Simulation summary

Bi3TeSe6 in P21/m, no. 11
functional: r2SCAN+rVV10
plasma frequency along b: 3.10 eV
plasma frequency along c: 0.16 eV
highest plasma frequency of any direction: 3.10 eV

Cd2CuTlSb2Se4S2 in I-4, no. 82
functional: DFT (r2SCAN)
volume: 27.4 Å³/atom